When the removal of one surface atom as ZnF2(g) on OH-terminated a-InGaZnO₄ (rearranged) after substitution of F for 6.9 OH per nm² (1.16 nm² cell) is calculated with r2SCAN+rVV10 (remark: not checked against measurements; an upper bound; one patch of a glass that a learned potential made), the lowest-energy removal cost among the sites examined, any ligands taken off the surface is 4.22 eV. We ran ωB97X-D3(BJ) on gaseous HfBr(NMe2)3⁺ (doublet, cation of: bromotris(dimethylamido)hafnium) and found that its maximum N–Hf–N valence angle is 114 deg. We ran B3LYP-D4/C-PCM on the second transition state in the aqueous cleavage of the Ge-Ge bond of GeF3-GeH3 (a cluster model of germanium) by F⁻ (3 further explicit waters, etchant at 1 mol/L, associative path; at this point: Ge-O forms) and found that its internuclear distance of the scissile Ge–Ge bond to the leaving group is 2.438 angstrom, its imaginary frequency magnitude is 56 1/cm, its forming Ge–O bond distance is 2.614 angstrom and its angle of the bond being formed to the leaving-group bond is 79 deg. When cubic rocksalt (B1) ZnO with 25% calcium substitution on the cation sublattice (stress-free, one quasi-random Zn36Ca12O48 cell) is calculated with HSE06 on r2SCAN+rVV10 geometries (remark: not checked against measurements), the VBM relative to wurtzite, aligned at the anions is 0.12 eV and the conduction band edge position relative to the wurtzite conduction band edge, aligned at the anions is 0.36 eV. When Ca,O-codoped wurtzite Al₀.₆₇Sc₀.₃₃N with 2.08% of the cation sites occupied by Ca and 2.08% of the anion sites by O (stress-free, one quasi-random Al31Sc16CaN47O cell) is calculated with HSE06, the clamped static relative permittivity perpendicular to the c axis is 9.28 and the static dielectric constant along c at fixed strain is 13.15. We ran r2SCAN on an In atom (neighbours O at 2.07, 2.11, 2.12, 2.18 and 2.52 Å; nearest metal In at 3.10 Å; 2.43 Å from the defect) at an O vacancy (charge +1; the missing O was bonded to 4 In; nearest metals In at 2.1 Å, In at 2.3 Å, In at 2.4 Å, In at 2.4 Å and Zn at 3.3 Å) in amorphous ternary oxide containing indium and zinc in a mole ratio of 1 to 1 (remark: a learned potential made the glass; it may ionize in a larger cell; this form is never the stable one in HSE06) and found that its spin-up minus spin-down s-electron count in the atomic PAW sphere is 0.007 electrons, its p-projected spin density integrated over the atomic PAW sphere is 0.001 electrons and its spin-up minus spin-down d occupation in the atom's PAW sphere is 0.002 electrons. We ran HSE06 on an interstitial B atom in a stack of amorphous SiO₂ between two Ru(0001) electrodes, with 1.1 excess O atoms per nm² (1.4 Å from the electrode's outer plane at interface 1, 10.5×10¹³ per cm²) (remark: one site in one model; run without spin; only its sign was checked against measurements) and found that its change in n-type Schottky barrier height, ΔSBH_n (positive with rising EWF) is -0.33 eV. We ran CCSD(T)//ωB97X-D3(BJ) on the formation of the Si(OH)₃⁺/Cl⁻ ion pair in electron collisions with free SiCl(OH)₃ molecules (remark: not checked against measurements) and found that its minimum energy thermochemically required for the reaction at 0 K is 8.27 eV. We ran ωB97M-V//ωB97X-D3(BJ) on CF₂BrI⁻(g) → CF₂I(g) + Br⁻(g) (remark: not checked against measurements) and found that its E_diss at 0 K is 0.93 eV. We ran r2SCAN+rVV10//rev-vdW-DF2 on the reaction 15/16 Mo3Si(s) + SiH3Cl(g) → 9/16 Mo5Si3(s) + 1/4 SiCl4(g) + 3/2 H2(g) (remark: not checked against measurements) and found that its electronic energy change of the reaction, ΔE is -0.75 eV, its reaction free energy at 200 °C with each gas at 1 bar is -1.09 eV, its reaction free energy at 300 °C with each gas at 1 bar is -1.15 eV and its reaction free energy at 400 °C with each gas at 1 bar is -1.21 eV. When the 12 O atoms (those within 4 Å of the defect) at an O vacancy holding one H (charge -1; as H on metal; the missing O was bonded to 2 In, 1 Ga and 1 Zn; nearest metals In at 2.0 Å, Zn at 2.0 Å, Ga at 2.5 Å, In at 2.6 Å and Zn at 3.1 Å) in amorphous In-Ga-Zn-O (In:Ga:Zn = 1:3:6) is calculated with r2SCAN (remark: not checked against measurements; a learned potential made the glass; the structure isn't a minimum in HSE06; metals trap two of the electrons, and in HSE06 such forms are almost never as stable as charge +1; includes a lasting rearrangement of the glass; without the cell's charged background, about 0.2 eV higher per unit of positive charge), the mean initial-state chemical shift in O 1s binding energy with respect to the same sites in the defect-free host is 0.03 eV. When an O atom (bonded to 3 In and 1 Ga; 3.46 Å from the defect) at an O vacancy (charge +2; the missing O was bonded to 2 In and 2 Ga; nearest metals In at 2.2 Å, Ga at 2.2 Å, Ga at 2.3 Å, In at 2.4 Å and In at 3.0 Å) in amorphous In-Ga-Zn-O (In:Ga:Zn = 3:2:1) is calculated with r2SCAN (remark: not checked against measurements; a learned potential made the glass; includes a lasting rearrangement of the glass; without the cell's charged background, about 0.2 eV higher per unit of positive charge; with the core hole its sign may differ), the initial-state O 1s core-level binding energy shift relative to the O average in the defect-free film is 0.43 eV and the initial-state O 1s core-level binding energy shift relative to the same atom in the defect-free structure is 0.23 eV. We ran HSE06 on Zn in an interstitial position in β-Si₃N₄ and found that its nearest-neighbor Zn-N distance (charge state +2) is 2.20 angstrom, its nearest-neighbor Zn-N distance (charge state +1) is 2.42 angstrom, its nearest-neighbor Zn-N distance (charge state 0) is 2.62 angstrom and its nearest-neighbor Zn-N distance (charge state -2) is 2.58 angstrom. We ran HSE06 on AlN (wurtzite), Mg content 4.17% and Si content 4.17% of cation sites (stress-free, one quasi-random Al44Mg2Si2N48 cell) and found that its longitudinal wave velocity along the c axis at constant electric displacement is 11.10 km s⁻¹. We ran rev-vdW-DF2//r2SCAN+rVV10 on the reaction 1/2 H2(g) → H(surface) on Pt(111) slab, initially bare, with H surface coverage of 1.2 atoms per square nanometre (0.80 nm² cell) (remark: r2SCAN+rVV10 missed its lab check; r2SCAN+rVV10's magnetism here may be an artefact) and found that its mean energy of reaction for building up this coverage from zero is -0.51 eV. We ran RPBE//rev-vdW-DF2 on the elementary reaction SiCl* → Cl* + Si* on the Si-terminated (011) surface of PtSi in the b < a < c axis setting and found that its activation barrier relative to the adsorbed reactant is 0.45 eV.